First-principles data

| formula | symmetry | functional | AgGaClBr<sub>3</sub>–AgAlClBr<sub>3</sub> mixing energy (P1 endmembers as reference) [meV atom⁻¹] |
|---|---|---|---|
| ordered AgAl<sub>0.5</sub>Ga<sub>0.5</sub>ClBr<sub>3</sub> | P1 | HSE | -0.037 |